First-principles data

Crystal & Space group & Case & Method & Remark & Result \\
\hline
tetragonal YSc₂Ni₃ & P4/mmm & (110) surface plane, 4.5 Å thick & r²SCAN & - & calculated VBM–CBM gap 0.00 eV \\
monoclinic Cs₃GaAs₂ & C2/c & - & PBEsol & - & hole effective mass (harmonic mean over directions) 1.520 m_0; highest phonon frequency at q = 0 for the cell used in the calculation 374.0 1/cm \\
CaSb & P63/mmc & (10-10) surface, 12.3 Å film & r2SCAN+SOC & doubtful: the k-mesh, or the interpolation on it, may be too coarse & surface energy σ 0.48 J/m^2 \\
monoclinic LaY₆LuSi₈ & Cm & - & mBEEF & - & volume 22.0 Å³ per atom \\
Sn3Si11C2 & P3m1 & P substituting for Si (site 10 of 11), 2.27% P & r²SCAN & doubtful: the cells may differ in a second way, such as a distortion that only some of them made, so their differences needn't come from the stated change & cell parameter a 3.819 Å; lattice parameter c 25.35 Å; ΔV/V (per-atom volumes) 0.310 % \\
trigonal SnGe₁₄Si & P3m1 & neutral silicon-on-tin antisite (Si_Sn), vs. pure elements, 64 atoms/cell & optB88-vdW & doubtful: it includes the strain energy of another functional's geometry & defect formation enthalpy ΔHf -0.49 eV \\
tetragonal Fe₆GaSi & P4/mmm & - & LDA & - & net magnetization 1.34 μB per atom \\
orthorhombic TiCo₆Al₅ & Cmmm & (010) surface plane, 18.1 Å thick & LDA & doubtful: it includes the strain energy of another functional's geometry & surface energy σ 2.33 J/m^2 \\
tetragonal WCoPt₂ & I4/mmm & (100) surface plane, 7.5 Å thick & HSE06 & doubtful: it includes the strain energy of another functional's geometry & surface energy σ 2.27 J/m^2 \\
monoclinic Mg₃Cd₂Zn₂O₇ & Cm & neutral vacant zinc site (Va_Zn) (site 1 of 2), 42-atom supercell & PBEsol & - & total magnetization of the cell 1.901 μB; highest spin magnetic moment among all atomic sites 0.258 μB \\
cubic ZrIr₇ & Fm-3m & neutral interstitial hydrogen atom (Hᵢ), 32-atom simulation cell, Ir-rich chemical potentials & HSE06 & doubtful: it includes the strain energy of another functional's geometry & defect formation enthalpy ΔHf 0.60 eV \\
PdAuAg4 & C2/m & - & EAM (force field) & without LO-TO splitting & highest phonon wavenumber at q = 0 (without LO–TO splitting) 182 1/cm \\
rhombohedral Sc₄AgIn₂Ga & R-3m & - & r²SCAN & - & volume 20.9 Å³ per atom \\
hexagonal TaMo₃S₆Se₂ & P-6m2 & - & MVS & - & DOS within ~0.4 eV of EF 0.171 states/eV per atom \\
rhombohedral zirconium(IV) selenide (ZrSe₂) & R-3m & - & r2SCAN+D3(BJ)-ATM & - & volume 26.5 Å³ per atom \\
Nb₂SC MAX phase & - & tellurium-for-sulfur substitution (Te_S), on 1 of 8 sublattice sites & r²SCAN & - & substitution energy 2.70 eV \\